According to PBEsol, orthorhombic Ba5SrTa2N6 in Amm2 (remark: doubtful: the cell and its end members may not have kept one structure) has an energy of mixing from Sr3TaN3 and Ba3TaN3 in the Cmcm structure of 11.80 meV/atom.